SevenNet-0+D3(BJ) (machine-learned potential) predicts that ordered LiGa₀.₅Al₀.₅O₂ (C222₁) has a lowest optical phonon at the zone centre (negative if imaginary) of 85.38 cm⁻¹. SevenNet-l3i5 (machine-learned potential) predicts that LaScIn₆ (P4/mmm) has a lowest optical phonon at the zone centre (negative if imaginary) of 47.03 cm⁻¹. DFT (PBEsol) gives ZrO2 (P42/nmc) (-0.75% uniaxial strain along [110]) a lowest optical phonon at the zone centre (negative if imaginary) of 121.5 cm⁻¹, a mean electronic relative permittivity of 5.591 and a long-wavelength refractive index (mean over directions) of 2.365. Experiment gives ZrO2 (tetragonal, P42/nmc) a refractive index of 2.05 (film, visible region, approximate). Experiment gives unstrained ZrO2 (tetragonal, P42/nmc) an electronic permittivity of 4.9 (orientation average). PET-OMat-S (machine-learned potential) gives MnFePt2 (I-4m2) (remark: not the ground state) a lowest optical phonon at the zone centre (negative if imaginary) of 144.5 cm⁻¹.